Computed values

- C22H24Eu2O16 [P-1]: r2SCAN+rVV10 mh* (∥ layers) 12 m_e, m*_DOS,h 7.8 m_e, effective density of states in the valence band at 300 K 5.4e+20 cm^-3, ΔE to next VB (same spin) 0.00 eV, energy offset to the valence-band maximum of the other spin channel 0.04 eV
- NiK3Rb3Br8 [R-3m, No. 166]: r2SCAN+U+rVV10 site-resolved magnetic moment (Ni) 1.68 Bohr magnetons
- BaYScO4 [Pnma]: r²SCAN r2SCAN band gap without spin-orbit coupling 4.23 eV
- VCu12As3S16 [R3c, No. 161]: r²SCAN Vzz at the V nucleus -0.82 ×10²¹ V/m², V-site field-gradient asymmetry parameter 0.00, magnitude of CQ(V) 1.03 MHz, V NQR frequency ν_NQR (highest line) 0.220 MHz, Vzz at the As nucleus -3.56 ×10²¹ V/m², As-site field-gradient asymmetry parameter 0.12
- Co5CuO8 [R-3m, No. 166]: r2SCAN+U n(Cu 3d) per atom summed over filled states 8.9, Cu 3d-band center vs. VBM (occupied states) -3.69 eV, n(Co 3d) per atom summed over filled states 7.2, Co 3d-band center vs. VBM (occupied states) -2.58 eV, n(O 2p) per atom summed over filled states 5.1, O 2p-band center vs. VBM (occupied states) -4.01 eV
- ordered Ge0.5Si0.5 [P-6m2, No. 187]: r2SCAN shifted to the HSE06 gap theoretical onset–gap separation (E_onset − E_gap) 1.40 eV, direct optical absorption onset E_onset at 10 μm⁻¹ 2.73 eV, direct absorption coefficient at 589 nm 0.28 per μm, ideal solar conversion efficiency of a 0.5 micron thick PV cell without phonon-assisted absorption 6.4 %
- Cs4Rb2Zn2O5 [C2/m]: r²SCAN energy above the convex hull 6 meV per atom, cohesion energy 3.02 eV per atom, density ρ 4.82 g/cm^3
- Sc2Pd3Cu2 [C2/m]: r²SCAN bulk modulus B0 131 GPa
- gadolinium scandium oxide [Imma, No. 74]: HSE theoretical minimum vertical gap between the valence and conduction bands 5.34 eV
- In2AgMg [R-3m, No. 166]: r²SCAN average QTAIM atomic volume of Mg 8.6 Å³, average QTAIM atomic volume of Ag 20.9 Å³, average QTAIM atomic volume of In 29.2 Å³
- AlPdRh [I4mm, No. 107]: r²SCAN Vzz at the Al nucleus -0.09 ×10²¹ V/m², Al-site field-gradient asymmetry parameter 0.00, magnitude of CQ(Al) 0.303 MHz, Al NQR frequency ν_NQR (highest line) 0.091 MHz
- Bi2Sr4S [I4/mmm, No. 139]: r2SCAN+rVV10 minimum Sr–S interatomic distance 2.74 Å, minimum Sr–Bi interatomic distance 3.33 Å